Calculated properties

Pb4Mn4PAs3 (Pmm2) (lattice fixed to that of Na4Mn4PAs3) was studied in r²SCAN, where its net magnetic moment μ equals 0.0 μB/atom.
AlB5P6 (Cm) (-0.8% strain applied along the [100] axis) was studied in GGA-PBE, where its maximum distance from P to its first-shell neighbors equals 2.256 Å and its ⟨ε⊥⟩ equals 0.129 %.
nickel (Im-3m) was studied in LDA, where its N(E) within ~0.2 eV of EF equals 1.831 states/eV per atom and its avg. Fermi velocity vF equals 2.915 10⁵ m/s.
Within PET-OMat-S+D3(BJ) (machine-learned potential), ordered Sn0.125Si0.875C (Cm) is found to have a Debye temperature from elastic constants of 956.9 K.